With r2SCAN, we obtain for the (110) surface of NaCl-type RhH (outermost layer half a layer of RhH, subsurface RhH) an outer atoms move out from slab middle (Rh) of -0.20 Å and an outer atoms move out from slab middle (H) of -0.21 Å.